crystal & system & functional & remark & E_seg at the most favorable segregation site, relative to a substitutional site in bulk Ir (negative if bound) [eV] \\
\hline
fcc Ir Σ11 (113)[1-10] symmetric tilt grain boundary containing Mn solute & one solute atom per 0.86 nm² & RPBE & the same calculation in r2SCAN missed its lab check & -0.07 \\